DFT results

compound, system, theory, remark, "reaction energy for chemisorption from the gas, with reaction at the surface (negative = exothermic) [eV]"
"SiMe3(NHSiMe3) adsorbed on bare TiN(111), ending in Ti", "coverage 0.68 per nm², reacted: split into Si2C6H13N (on Ti) and 6 × H (on Ti), 6 C-H bonds opened", r2SCAN+rVV10, this method missed its lab check; the slab's magnetism is unchecked; the slab's magnetism is probably much exaggerated; other products may be lower, -7.01